Relaxed structures from a DFT study of a Si vacancy near the interface of Al2O3 on Si(001)

They can include metastable forms and reference structures, such as a clean host or a free molecule. Learned potentials proposed many of the starting structures, and made any amorphous part.

A periodic cell (Al54H4O93Si103, charge -2), relaxed in r2SCAN:
254
Lattice="10.8885 0 0 0 10.8885 0 0.0498 0.3116 31.9149" pbc="T T T"
O 4.03 7.078 0.174
Si 8.416 2.631 0.344
Si 2.769 3.201 0.522
Si 6.057 10.496 0.498
O 9.147 4.088 0.591
Si 5.138 5.934 0.573
Si 10.738 0.472 0.699
Si 7.795 8.846 0.683
Si 2.965 8.173 0.796
Si 6.971 1.477 1.822
Si 1.212 6.807 1.827
Si 1.489 1.692 1.864
Si 10.01 4.77 1.906
Si 6.847 7.042 1.851
Si 9.559 9.752 1.938
Si 4.137 4.363 1.999
Si 4.309 9.715 1.97
Si 2.883 0.264 3.183
Si 5.598 2.929 3.163
Si 0.104 3.04 3.235
Si 8.307 5.756 3.212
Si 0.117 8.358 3.211
Si 8.274 0.251 3.345
Si 2.715 5.704 3.302
Si 5.573 8.356 3.364
Si 6.947 4.326 4.538
Si 1.474 9.778 4.535
Si 4.215 1.612 4.584
Si 9.651 1.657 4.624
Si 4.136 7.024 4.646
Si 9.609 7.099 4.645
Si 1.45 4.315 4.685
Si 6.924 9.742 4.691
Si 0.123 0.253 5.927
Si 5.55 5.65 5.93
Si 5.533 0.24 5.987
Si 2.841 2.942 5.979
Si 8.264 2.987 5.969
Si 0.076 5.7 5.99
Si 2.8 8.425 5.961
Si 8.281 8.412 6.048
Si 1.47 1.578 7.34
Si 6.911 1.607 7.342
Si 4.198 4.31 7.324
Si 6.889 7.013 7.34
Si 1.458 7.06 7.346
Si 4.164 9.756 7.346
Si 9.666 9.794 7.34
Si 9.616 4.329 7.357
Si 2.803 0.211 8.709
Si 8.288 0.24 8.695
Si 0.092 2.935 8.692
Si 5.535 2.961 8.692
Si 2.833 5.672 8.676
Si 8.251 5.676 8.713
Si 0.103 8.419 8.701
Si 5.529 8.38 8.693
Si 4.172 1.584 10.034
Si 1.459 4.305 10.032
Si 9.614 7.069 10.045
Si 6.923 9.741 10.038
Si 9.623 1.588 10.1
Si 6.899 4.303 10.068
Si 4.183 7.012 10.075
Si 1.443 9.749 10.1
Si 5.568 0.242 11.357
Si 2.79 2.911 11.381
Si 8.217 2.928 11.437
Si 0.089 5.689 11.355
Si 5.583 5.676 11.439
Si 2.8 8.356 11.418
Si 8.256 8.389 11.434
Si 0.078 0.214 11.475
Si 4.206 4.236 12.694
Si 9.578 4.363 12.7
Si 4.229 9.744 12.668
Si 6.869 1.548 12.836
Si 1.45 1.587 12.819
Si 1.422 6.996 12.784
Si 6.952 7.026 12.854
Si 9.566 9.746 12.853
Si 2.9 0.159 14.046
Si 10.875 3.006 14.034
Si 2.856 5.575 13.992
Si 5.566 8.47 14.087
Si 5.488 2.915 14.166
Si 8.313 5.629 14.219
Si 0.03 8.329 14.156
Si 8.187 0.212 14.265
Si 1.479 4.238 15.347
Si 4.19 7.017 15.255
Si 1.494 9.709 15.357
Si 9.534 1.722 15.512
Si 6.875 4.242 15.537
Si 4.128 1.528 15.561
Si 9.634 6.996 15.68
Si 6.807 9.728 15.701
Si 0.503 0.647 16.37
Si 2.168 2.328 16.537
Si 5.729 5.951 16.635
Si 2.706 8.165 16.612
Si 0.55 5.845 16.734
Si 7.988 2.76 17.037
Si 8.002 8.143 17.017
Si 5.623 0.464 17.061
O 1.608 7.045 17.178
O 6.874 6.959 17.311
O 6.991 1.417 17.515
H 0.193 0.374 17.814
H 4.939 5.406 17.76
O 3.601 8.741 17.823
O 2.13 2.389 18.218
O 0.441 5.068 18.188
O 8.532 8.777 18.409
O 8.318 3.344 18.493
O 5.228 0.384 18.719
Al 1.591 0.845 19.231
Al 1.025 3.619 19.23
O 1.457 10.021 19.308
Al 7.026 0.896 19.387
Al 3.716 8.255 19.467
O 8.784 0.608 19.615
O 2.462 4.654 19.634
Al 1.133 6.045 19.729
O 5.415 7.589 19.653
O 0.354 2.032 19.764
O 5.393 4.679 19.848
O 7.908 5.593 19.882
Al 8.644 9.642 19.945
O 2.233 7.461 20.015
Al 7.647 3.755 20.147
Al 6.245 6.127 20.067
O 10.667 7.21 20.102
O 6.584 2.288 20.329
O 6.907 10.175 20.335
Al 4.453 0.211 20.387
O 2.903 1.046 20.447
Al 0.833 8.767 20.369
O 0.206 4.685 20.54
Al 3.879 4.401 20.584
Al 9.82 1.571 20.672
Al 9.101 6.629 20.711
O 4.28 9.408 20.693
O 10.151 9.626 20.853
Al 6.018 8.728 20.964
O 8.053 8.097 21.096
O 9.064 3.119 21.185
O 4.121 3.005 21.633
O 6.126 6.548 21.831
O 5.217 0.71 21.931
Al 2.792 1.869 22.011
O 3.4 5.459 22.028
Al 5.842 2.476 22.082
O 6.929 4.024 22.101
Al 10.393 4.443 22.115
O 1.348 9.131 22.133
O 10.489 0.908 22.161
O 1.507 3.105 22.336
O 9.054 5.696 22.258
Al 10.628 9.977 22.572
O 6.211 9.103 22.741
Al 4.661 6.406 22.771
O 7.363 1.635 22.92
Al 8.175 8.411 22.908
Al 6.666 10.899 22.927
Al 8.313 3.091 23.006
Al 2.162 4.612 22.991
O 0.706 5.573 23.034
Al 7.206 5.546 23.136
O 2.063 0.866 23.241
O 9.959 8.225 23.199
O 3.974 7.9 23.259
O 8.356 10.175 23.306
Al 0.445 1.906 23.44
O 10.062 3.22 23.445
Al 2.391 8.646 23.414
O 5.274 2.695 23.978
O 5.471 5.52 24.027
Al 10.861 6.91 23.957
O 7.623 7.138 24.016
Al 4.924 9.143 24.277
O 10.832 10.589 24.33
O 2.959 4.043 24.433
O 7.94 4.315 24.369
O 5.707 10.773 24.501
O 1.441 7.723 24.603
Al 4.715 4.158 24.745
O 3.133 9.704 24.654
Al 9.153 10.486 24.885
Al 1.955 0.309 24.986
Al 4.954 1.348 25.037
O 0.915 2.015 25.247
O 10.243 6.055 25.382
O 3.306 1.422 25.511
Al 8.818 5.059 25.659
Al 7.317 7.686 25.688
O 5.612 8.246 25.684
O 8.427 9.118 25.793
Al 2.26 3.023 25.852
O 8.627 0.839 26.031
Al 1.925 8.316 26.239
O 5.736 1.909 26.538
O 4.474 4.316 26.513
O 1.778 4.814 26.509
O 7.672 6.1 26.481
O 1.407 10.078 26.475
O 3.371 7.31 26.835
Al 0.317 5.656 26.937
Al 7.28 1.293 27.017
O 9.783 4.305 27.053
Al 3.274 5.536 27.151
O 0.7 7.424 27.223
Al 5.05 8.021 27.449
Al 8.173 9.606 27.512
O 2.796 2.678 27.576
Al 4.631 2.78 27.679
O 7.159 8.207 27.749
Al 0.415 10.69 27.803
Al 9.617 2.738 27.878
O 7.884 2.564 28.044
O 9.888 9.595 28.025
O 7.026 10.837 28.12
Al 7.457 6.518 28.217
O 10.571 1.343 28.318
O 5.567 6.469 28.313
O 4.646 9.365 28.412
Al 10.588 7.998 28.577
O 9.297 6.828 28.674
O 4.404 1.282 28.834
Al 2.658 1.52 28.897
O 3.24 5.188 28.936
O 0.505 5.322 28.892
O 5.497 3.703 28.958
O 1.792 10.867 28.964
Al 5.422 10.71 29.13
O 7.845 5.06 29.203
Al 9.645 5.125 29.186
Al 7.169 3.466 29.422
Al 4.931 5.321 29.485
O 9.871 3.376 29.554
O 1.591 2.627 29.845
Al 1.809 4.47 29.762
O 0.564 8.509 29.918
Al 10.836 1.958 30.138
Al 1.404 9.879 30.423
O 5.808 10.881 30.816
O 0.383 0.358 31.042
O 7.51 2.906 30.98
O 5.546 5.558 31.059
H 8.274 8.791 31.206
O 2.042 4.601 31.476
H 3.716 2.645 31.595
O 2.601 9.538 31.552
O 9.829 1.986 31.818

A periodic cell (Al54H4O93Si103, charge -2), relaxed in r2SCAN:
254
Lattice="10.8885 0 0 0 10.8885 0 0.0498 0.3116 31.9149" pbc="T T T"
O 4.04 7.194 0.141
Si 6.103 10.516 0.417
Si 10.671 0.649 0.591
Si 2.762 3.239 0.554
Si 5.097 6.017 0.558
Si 7.81 8.858 0.701
O 6.671 1.148 0.816
Si 3.01 8.328 0.782
Si 1.267 7.02 1.7
Si 1.425 1.736 1.853
Si 6.789 7.083 1.855
Si 4.343 9.842 1.948
Si 9.504 9.915 1.92
Si 4.062 4.473 2.022
Si 8.778 3.597 2.107
Si 7.098 1.87 2.261
Si 0.089 8.447 3.128
Si 2.806 0.292 3.176
Si 10.789 2.924 3.237
Si 8.097 5.615 3.167
Si 2.599 5.832 3.249
Si 5.398 3.057 3.351
Si 5.495 8.391 3.362
Si 8.225 0.243 3.49
Si 9.545 7.047 4.475
Si 1.39 9.811 4.549
Si 4.059 1.633 4.642
Si 1.293 4.361 4.559
Si 6.778 4.397 4.698
Si 4.054 7.046 4.653
Si 6.832 9.724 4.735
Si 9.61 1.598 4.772
Si 10.864 5.716 5.94
Si 0.088 0.221 6.038
Si 5.441 0.256 6.005
Si 2.659 2.988 5.956
Si 8.177 3.001 6.013
Si 5.415 5.723 6.045
Si 8.22 8.338 5.988
Si 2.722 8.45 5.96
Si 4.052 4.318 7.332
Si 1.367 7.061 7.315
Si 9.577 9.731 7.336
Si 1.384 1.613 7.393
Si 6.822 1.611 7.359
Si 9.541 4.358 7.359
Si 6.825 7.039 7.384
Si 4.079 9.771 7.359
Si 2.735 0.232 8.734
Si 8.206 0.216 8.687
Si 5.432 2.973 8.691
Si 10.885 2.967 8.723
Si 2.722 5.684 8.692
Si 8.182 5.68 8.739
Si 0.026 8.396 8.711
Si 5.457 8.412 8.719
Si 4.107 1.59 10.056
Si 9.538 1.578 10.093
Si 1.373 4.321 10.063
Si 6.816 4.302 10.069
Si 4.107 7.016 10.073
Si 9.55 7.057 10.072
Si 1.369 9.748 10.096
Si 6.847 9.756 10.066
Si 5.502 0.257 11.392
Si 2.725 2.923 11.401
Si 8.14 2.92 11.446
Si 5.508 5.679 11.448
Si 10.903 5.689 11.402
Si 2.735 8.365 11.43
Si 10.891 0.206 11.479
Si 8.192 8.39 11.455
Si 4.152 4.235 12.712
Si 9.51 4.345 12.72
Si 4.163 9.75 12.686
Si 1.385 1.577 12.815
Si 1.365 6.999 12.802
Si 6.811 1.549 12.864
Si 6.884 7.021 12.864
Si 9.507 9.741 12.868
Si 2.806 5.574 14.017
Si 2.835 0.159 14.079
Si 10.819 2.99 14.063
Si 5.507 8.474 14.111
Si 5.432 2.918 14.2
Si 8.244 5.614 14.245
Si 10.864 8.334 14.188
Si 8.13 0.196 14.29
Si 4.139 7.015 15.271
Si 1.431 4.231 15.362
Si 1.431 9.719 15.396
Si 9.485 1.697 15.53
Si 4.087 1.516 15.589
Si 6.816 4.232 15.581
Si 9.586 6.977 15.689
Si 6.752 9.72 15.729
Si 0.446 0.649 16.426
Si 2.14 2.326 16.586
Si 2.668 8.172 16.636
Si 5.667 5.946 16.668
Si 0.512 5.838 16.756
Si 7.966 8.127 17.025
Si 5.581 0.457 17.118
Si 7.956 2.741 17.072
O 1.559 7.055 17.165
O 6.836 6.945 17.3
O 6.958 1.401 17.532
H 4.865 5.422 17.791
O 3.606 8.72 17.822
H 0.13 0.371 17.857
O 0.448 5.048 18.187
O 2.155 2.381 18.251
O 8.533 8.766 18.386
O 8.34 3.329 18.502
O 5.191 0.376 18.758
Al 1.599 0.849 19.282
Al 1.005 3.63 19.276
O 1.482 10.025 19.273
Al 7.024 0.858 19.433
Al 3.752 8.234 19.473
O 8.784 0.577 19.61
O 5.444 7.575 19.636
O 0.335 2.032 19.729
O 2.448 4.655 19.662
O 5.364 4.694 19.832
Al 1.15 6.047 19.756
O 7.931 5.564 19.883
Al 8.658 9.59 19.947
O 2.257 7.46 20.003
Al 6.267 6.105 20.078
O 10.697 7.218 20.082
Al 7.696 3.733 20.189
O 6.6 2.285 20.319
O 6.923 10.119 20.315
Al 4.42 0.2 20.448
Al 0.863 8.774 20.361
O 2.874 1.041 20.512
O 0.147 4.719 20.521
Al 3.878 4.399 20.613
Al 9.828 1.537 20.666
Al 9.174 6.543 20.73
O 4.29 9.385 20.704
O 10.18 9.612 20.819
Al 6.031 8.687 20.978
O 8.12 8.051 21.087
O 9.107 3.078 21.2
O 4.13 2.988 21.647
O 6.157 6.566 21.818
O 5.272 0.695 21.922
Al 2.712 1.952 22.035
O 3.447 5.474 22.037
O 10.562 0.873 22.096
Al 5.866 2.473 22.089
O 6.963 4.021 22.059
O 1.382 9.166 22.121
O 1.502 3.243 22.234
Al 10.546 4.346 22.17
O 9.128 5.624 22.273
Al 10.625 9.968 22.549
O 6.239 9.098 22.73
Al 4.711 6.405 22.789
O 7.415 1.622 22.882
Al 8.234 8.389 22.889
Al 6.712 10.891 22.898
Al 8.364 3.079 22.997
Al 2.225 4.64 23.028
Al 7.268 5.53 23.125
O 0.767 5.593 23.057
O 10.021 8.242 23.197
O 8.392 10.161 23.234
O 2.055 0.94 23.289
O 4.017 7.895 23.254
Al 2.46 8.692 23.39
O 10.111 3.107 23.492
Al 0.333 1.658 23.635
O 5.379 2.707 23.972
O 5.534 5.505 24.016
Al 0.042 6.937 23.978
O 7.677 7.127 23.985
O 7.989 4.302 24.322
Al 5.002 9.152 24.254
O 10.738 10.747 24.281
O 3.035 4.012 24.431
O 3.265 9.798 24.533
O 5.827 10.776 24.504
O 1.511 7.785 24.59
Al 4.793 4.149 24.765
Al 9.084 10.533 24.857
Al 2.183 0.351 25.03
Al 5.116 1.367 25.055
O 1.027 1.936 25.361
O 10.296 6.1 25.379
O 3.468 1.464 25.515
Al 8.907 5.03 25.598
O 5.662 8.214 25.64
Al 7.372 7.66 25.671
O 8.446 9.134 25.745
Al 2.338 3.031 25.89
O 8.624 0.894 25.995
Al 1.961 8.254 26.27
O 7.752 6.067 26.425
O 1.519 10.053 26.406
O 4.567 4.317 26.53
O 1.843 4.8 26.502
O 5.844 1.937 26.566
O 9.902 4.166 26.803
O 3.429 7.277 26.81
Al 0.334 5.578 26.972
Al 7.351 1.284 27.093
Al 3.337 5.513 27.163
O 0.744 7.387 27.221
Al 5.121 7.968 27.412
Al 8.236 9.555 27.489
O 2.919 2.682 27.584
Al 4.755 2.788 27.735
O 7.217 8.154 27.674
Al 0.487 10.694 27.718
Al 9.663 2.75 27.788
O 9.965 9.582 27.951
O 7.082 10.768 28.106
O 10.644 1.337 28.205
O 7.958 2.483 28.174
Al 7.562 6.463 28.169
O 5.641 6.431 28.29
O 4.681 9.325 28.337
Al 10.647 7.989 28.57
O 9.342 6.856 28.713
O 4.484 1.245 28.824
Al 2.74 1.508 28.881
O 3.329 5.157 28.934
O 0.553 5.322 28.854
O 1.83 10.878 28.929
O 5.629 3.648 29.072
O 7.925 5.026 29.113
Al 5.463 10.647 29.073
O 9.99 3.375 29.392
Al 5.031 5.289 29.484
Al 7.357 3.455 29.603
Al 9.732 5.238 29.551
Al 1.856 4.474 29.737
O 1.689 2.618 29.824
O 0.626 8.527 29.898
Al 10.916 1.978 29.997
Al 1.401 9.927 30.407
O 5.84 10.765 30.759
O 0.313 0.384 30.986
O 5.552 5.596 31.087
O 9.685 5.062 31.283
H 8.345 8.75 31.262
O 2.128 4.614 31.442
O 2.627 9.692 31.537
O 9.978 2.26 31.653
H 3.723 2.602 31.739
Si 8.894 3.696 31.694

A periodic cell (Al54H4O93Si103, charge +1, net moment 1 μB), relaxed in r2SCAN:
254
Lattice="10.8885 0 0 0 10.8885 0 0.0498 0.3116 31.9149" pbc="T T T"
O 3.882 7.073 0.049
Si 7.987 2.446 0.222
O 9.55 1.841 0.341
O 0.894 4.231 0.457
Si 5.024 5.957 0.496
Si 5.926 10.371 0.488
Si 7.741 8.823 0.644
Si 10.554 0.593 0.7
Si 2.316 3.354 0.729
Si 2.869 8.137 0.803
Si 6.696 1.347 1.831
Si 0.062 4.841 1.784
O 9.326 5.154 1.765
Si 6.745 7.042 1.783
Si 1.486 1.521 1.908
Si 9.509 9.747 1.89
Si 4.019 4.406 1.968
Si 4.242 9.594 1.99
Si 1.317 6.87 2.11
Si 8.289 5.732 2.965
Si 5.459 2.906 3.136
Si 2.887 0.176 3.221
Si 8.226 0.271 3.288
Si 0.299 3.009 3.323
Si 0.042 8.423 3.278
Si 5.6 8.346 3.386
Si 2.841 5.729 3.49
Si 6.961 4.284 4.404
Si 4.179 1.581 4.611
Si 9.639 1.683 4.565
Si 9.568 7.008 4.566
Si 1.464 9.768 4.591
Si 6.953 9.747 4.687
Si 1.564 4.28 4.808
Si 4.236 7.059 4.762
Si 0.109 0.273 5.922
Si 8.245 2.983 5.923
Si 5.64 5.617 5.932
Si 5.542 0.221 5.987
Si 0.074 5.668 5.979
Si 2.802 8.417 6.012
Si 8.284 8.356 6.016
Si 2.893 2.894 6.088
Si 6.919 1.596 7.326
Si 4.271 4.295 7.346
Si 9.601 4.312 7.336
Si 1.45 7.029 7.347
Si 9.669 9.766 7.305
Si 1.452 1.56 7.376
Si 6.917 6.993 7.36
Si 4.168 9.761 7.365
Si 2.802 0.199 8.738
Si 8.289 0.214 8.676
Si 0.071 2.934 8.7
Si 5.576 2.944 8.722
Si 2.852 5.65 8.671
Si 8.275 5.659 8.732
Si 0.11 8.411 8.697
Si 5.531 8.366 8.698
Si 4.18 1.579 10.043
Si 1.464 4.296 10.027
Si 6.92 9.734 10.036
Si 9.616 1.566 10.095
Si 6.923 4.292 10.093
Si 4.184 7 10.079
Si 9.631 7.06 10.054
Si 1.447 9.729 10.113
Si 5.57 0.234 11.374
Si 2.795 2.908 11.394
Si 0.105 5.681 11.37
Si 2.808 8.345 11.44
Si 8.257 8.381 11.443
Si 0.072 0.195 11.482
Si 8.233 2.911 11.464
Si 5.583 5.665 11.45
Si 4.209 4.233 12.707
Si 9.597 4.352 12.715
Si 4.228 9.745 12.689
Si 1.447 1.573 12.816
Si 1.429 6.986 12.802
Si 6.871 1.539 12.854
Si 6.946 7.021 12.861
Si 9.562 9.738 12.862
Si 2.868 5.569 14.025
Si 2.889 0.154 14.08
Si 10.883 2.992 14.068
Si 5.564 8.467 14.118
Si 5.486 2.913 14.189
Si 8.313 5.62 14.235
Si 0.025 8.327 14.177
Si 8.183 0.194 14.291
Si 4.188 7.018 15.287
Si 1.483 4.239 15.373
Si 1.472 9.712 15.389
Si 9.529 1.704 15.535
Si 4.124 1.529 15.586
Si 6.869 4.244 15.559
Si 9.627 6.994 15.692
Si 6.797 9.726 15.735
Si 0.494 0.65 16.422
Si 2.174 2.334 16.591
Si 2.695 8.168 16.641
Si 5.73 5.954 16.67
Si 0.539 5.845 16.752
Si 8.007 8.146 17.045
Si 5.599 0.463 17.107
Si 7.979 2.754 17.062
O 1.599 7.043 17.206
O 6.88 6.96 17.339
O 6.976 1.412 17.542
H 4.94 5.408 17.792
O 3.603 8.749 17.837
H 0.185 0.403 17.869
O 0.425 5.064 18.197
O 2.131 2.39 18.269
O 8.559 8.789 18.422
O 8.313 3.347 18.512
O 5.186 0.413 18.757
Al 1.581 0.865 19.281
Al 1.006 3.641 19.261
O 1.489 10.038 19.309
Al 7.018 0.911 19.414
Al 3.718 8.28 19.485
O 8.783 0.638 19.65
O 2.446 4.678 19.647
Al 1.133 6.076 19.721
O 5.417 7.619 19.661
O 0.349 2.055 19.817
O 5.393 4.704 19.862
O 7.906 5.612 19.874
O 2.239 7.482 20.04
Al 8.664 9.668 19.95
Al 6.247 6.155 20.058
O 10.674 7.253 20.09
Al 7.632 3.777 20.151
O 6.574 2.308 20.347
O 6.914 10.186 20.321
Al 4.418 0.232 20.427
Al 0.85 8.793 20.366
O 2.852 1.043 20.545
O 0.183 4.734 20.542
Al 3.872 4.428 20.581
Al 9.807 1.598 20.712
Al 9.109 6.648 20.68
O 4.274 9.424 20.726
O 10.183 9.682 20.867
Al 6.018 8.761 20.964
O 8.094 8.132 21.089
O 9.054 3.151 21.211
O 4.094 3.032 21.638
O 6.146 6.581 21.83
O 5.223 0.726 21.944
O 3.403 5.486 22.036
Al 2.745 1.947 22.054
Al 5.822 2.492 22.081
O 6.902 4.052 22.105
Al 10.384 4.498 22.118
O 1.388 9.187 22.145
O 10.477 0.955 22.232
O 9.048 5.743 22.246
O 1.454 3.184 22.349
Al 10.681 10.026 22.574
O 6.246 9.145 22.741
Al 4.684 6.408 22.765
Al 8.209 8.465 22.874
O 7.348 1.681 22.952
Al 8.288 3.14 22.997
Al 2.146 4.679 22.992
O 0.703 5.651 23.023
Al 6.671 10.946 22.953
Al 7.221 5.587 23.113
O 9.995 8.321 23.243
O 4.025 7.901 23.278
O 8.378 10.22 23.34
O 2.004 1.057 23.393
Al 2.451 8.644 23.389
Al 0.396 2.007 23.486
O 10.033 3.297 23.475
O 5.168 2.649 23.974
O 5.467 5.517 24.031
Al 10.906 6.992 23.958
O 7.663 7.191 23.978
Al 4.984 9.155 24.254
O 7.94 4.371 24.351
O 0.044 10.625 24.398
O 2.893 4.078 24.461
O 5.707 10.8 24.518
O 1.504 7.766 24.621
O 3.196 9.781 24.55
Al 4.689 4.143 24.707
Al 9.222 10.479 24.881
Al 1.968 11.071 24.984
Al 4.848 1.32 25.058
O 10.301 6.143 25.38
O 0.605 2.299 25.512
O 3.168 1.451 25.608
Al 8.875 5.106 25.607
Al 7.367 7.724 25.626
O 5.684 8.282 25.678
O 8.823 1.04 25.87
Al 2.229 3.077 25.892
O 8.403 9.219 25.869
Al 1.98 8.27 26.291
O 7.727 6.162 26.414
O 5.726 1.804 26.524
O 4.516 4.21 26.478
O 1.502 10.038 26.506
O 1.933 4.84 26.699
Al 9.882 2.374 26.753
O 3.462 7.345 26.796
Al 7.345 1.295 26.913
O 9.884 4.232 26.861
Al 0.36 5.675 26.907
Al 3.592 5.613 27.183
O 0.788 7.419 27.295
Al 5.14 8.036 27.439
Al 8.183 9.534 27.635
O 8.161 2.575 27.697
O 2.748 2.739 27.693
Al 4.72 2.735 27.696
Al 0.46 10.631 27.809
O 7.152 8.165 27.89
O 9.924 9.56 28.034
O 10.679 1.381 28.051
O 5.522 6.342 28.146
O 7.106 10.87 28.076
Al 7.506 6.444 28.158
O 4.68 9.399 28.333
O 9.381 6.697 28.529
Al 10.602 7.937 28.62
O 0.51 5.128 28.727
O 4.376 1.255 28.804
Al 1.926 4.094 28.759
O 5.737 3.576 28.868
O 3.4 5.062 28.908
Al 2.648 1.419 28.954
Al 9.662 4.93 29.009
O 7.848 4.999 29.124
Al 5.447 10.712 29.104
O 1.727 10.807 29.073
Al 7.551 3.254 29.243
Al 5.122 5.146 29.44
O 9.642 3.33 29.712
Al 10.748 2.008 29.832
O 1.54 2.618 29.769
O 0.396 8.506 30.043
Al 1.137 9.932 30.558
O 7.399 2.338 30.7
O 5.652 10.755 30.814
O 0.082 0.534 30.961
O 5.549 5.58 31.025
H 8.21 8.784 31.16
H 3.027 3.465 31.33
O 2.283 9.59 31.751
